First-principles data

| Compound | Space group | System | Functional | Remark | Result | observed |
|---|---|---|---|---|---|---|
| Co2NiSi6 | P-3m1, trigonal | - | PBEsol | - | unit-cell parameter a 3.759 Å; unit cell dimension c 9.267 Å | - |
| Al | - | (110)-oriented slab, approximately 7 Å thick, with Ag on the outermost Al sites | PW91 | - | work function φ 4.42 eV | - |
| NbCrGe | P-62m, hexagonal | (10-10) surface plane, 11.6 Å thick film | PBEsol | doubtful | electronic DOS in a window of about ±0.2 eV centered on the Fermi energy 0.823 states/eV per atom | - |
| InAl2N3 | P3m1 | (11-20) surface, 8.1 Å film | PBE | - | calculated energy band gap 1.04 eV | - |
| zinc-blende AlP | - | (110) surface plane, 5.8 Å thick film | PBE | - | electron affinity (EA) 5.14 eV | - |
| Bi2SeSI2 | Pmc21, orthorhombic | - | AM05 | doubtful: it relaxed to a cell whose proportions differ from the given one's by over 8% | m_h* (harmonic average over directions) 0.852 m_e; ΔE_mix vs. Pnma BiSI and Pnma BiSeI 1.902 meV per atom | - |
| ordered Sc0.5Al0.25In0.25N | Cm, monoclinic | - | PET-OMat-S (machine-learned potential) | - | transverse acoustic velocity v_T in polycrystalline form 4.718 km s⁻¹; θ_D from the mean sound velocity 697.3 K | - |
| HfSiO4 | Pmmm, orthorhombic | - | LAK | doubtful: it includes the strain energy of another functional's geometry | ΔH_f -3.08 eV per atom | HfSiO4 (hafnon (zircon structure), I41/amd): formation enthalpy = -2050.6 kJ/mol, or -3.5422 eV/atom (298 K, drop solution calorimetry) |